PBEsol run on tetragonal Sr2MgAu [P4/mmm, #123], (110) surface plane, film 8.1 angstroms in thickness (remark: doubtful) finished: density of electronic states g(E) within roughly 0.2 eV on either side of the Fermi level = 0.909 states/eV per atom
r2SCAN run on ZrSnSe4 [Pmn21] finished: theoretical energy gap between occupied and unoccupied states = 0.000 eV
r2SCAN run on orthorhombic SrSc2O4 (strontium scandate) [Cmcm, #63], neutral Sc vacancy defect (Vac_{Sc}), cell size N_atoms = 42 finished: mean radial displacement of the defect's first coordination shell (positive outward) = 0.158 Å, maximum displacement of a host atom from its unrelaxed position = 0.333 Å
r2SCAN+D3(BJ) run on orthorhombic Pd3Cu5 [Cmmm, #65] finished: density of electronic states g(E) within roughly 0.4 eV on either side of the Fermi level = 0.450 states/eV per atom
LDA run on V2CuGa [P21/m], (001) surface, 8.3 Å film finished: WF = 5.23 eV
N12 run on tetragonal CaNi2Cu4 [I4/mmm, #139], (100) surface plane, film 9.3 angstroms in thickness finished: density of electronic states g(E) within roughly 0.2 eV on either side of the Fermi level = 0.582 states/eV per atom
PBEsol run on trigonal Sr3TaTi2O9 [P-3m1, #164], neutral Sr vacancy defect (Vac_{Sr}) (site 2 of 2), cell size N_atoms = 30 finished: density of electronic states g(E) within roughly 0.4 eV on either side of the Fermi level = 0.000 states/eV per atom
PET-OMat-S (machine-learned potential) run on orthorhombic MnNiZnCd5 [Amm2, #38] finished: V/N = 17.6 Å³ per atom
mBEEF run on monoclinic Mg2ZnHgF4 [P2/m, #10] finished: density of electronic states g(E) within roughly 0.4 eV on either side of the Fermi level = 0.106 states/eV per atom
PBEsol+SOC run on tetragonal CoPtNi2 [I-4m2, #119], (100) surface plane, film 3.6 angstroms in thickness finished: theoretical E_gap = 0.00 eV
PBEsol run on tetragonal FePd7 [I4/mmm, #139] finished: density of electronic states g(E) within roughly 0.4 eV on either side of the Fermi level = 1.127 states/eV per atom, near-EF spin polarization = -18.13 %, largest atomic spin magnetic moment = 3.338 μ_B
LDA run on orthorhombic CrF5 (chromium pentafluoride) [Pbcm, #57] finished: largest atomic spin magnetic moment = 1.006 μ_B
r2SCAN run on tetragonal Ta4FeCo [I422, #97], neutral Co vacancy defect (Vac_{Co}), vs. pure elements, 24 atoms/cell finished: ΔEf = 2.69 eV
HISS run on tetragonal Sr4PbS5 [I4/mmm, #139], (100) surface plane, film 8.4 angstroms in thickness finished: theoretical Eg (direct) = 2.900 eV
PBEsol run on cubic ScTaAl4 [F-43m, #216], neutral Sc vacancy defect (Vac_{Sc}), vs. pure elements, 24 atoms/cell finished: ΔEf = 3.64 eV
SOGGA run on rhombohedral Au3Al2 [R-3m, #166], neutral Au self-interstitial (Au_{i}), supercell size: 35 atoms, chemical potential limit: Au-rich (remark: doubtful: it includes the strain energy of another functional's geometry) finished: ΔEf = 0.93 eV
r2SCAN run on Y5Ag2In [I4/mcm], Hg substituting for In, 1 in 4 finished: lattice constant a = 8.024 Å, c-axis length = 13.47 Å, average nearest-neighbor distance at the 10-coordinate dopant site = 3.314 Å, relative change in volume per atom = -0.504 %
r2SCAN+SOC run on Ti4AgZn [P4/mmm] (remark: doubtful: it includes the strain energy of another functional's geometry) finished: ΔEf = -0.13 eV/atom
r2SCAN run on tetragonal Zr5Se4 [I4/m, #87], (110) surface plane, film 7.3 angstroms in thickness finished: surface formation energy = 0.54 J m-2
r2SCAN run on triclinic Cd3Hg3S5Se [P1, #1], Ga on the Hg site (Ga_{Hg}) (site 1 of 3), on 1 of 9 sublattice sites finished: energy of substitution = -0.82 eV
r2SCAN+D3(BJ) run on β-rubidium silanide, (100) surface plane, film 13.8 angstroms in thickness finished: conduction band minimum below the vacuum level = 1.96 eV
HSE06 run on tetragonal Ag7Cu3 [P4/mmm, #123] (remark: doubtful: it includes the strain energy of another functional's geometry) finished: ΔEf = 0.03 eV/atom
WC run on tetragonal Sr2Cu3Ga4Ge [P-4m2, #115], Si on the Ga site (Si_{Ga}) (site 1 of 3), 12.5% Si doping finished: density of electronic states g(E) within roughly 0.4 eV on either side of the Fermi level = 0.385 states/eV per atom
SG4 run on NiCu2Al2, (010)-oriented film, t_film ≈ 7 Å, surface ∥ parent {001}_tet, Sn replacing the outermost Al (remark: doubtful) finished: density of electronic states g(E) within roughly 0.2 eV on either side of the Fermi level = 0.449 states/eV per atom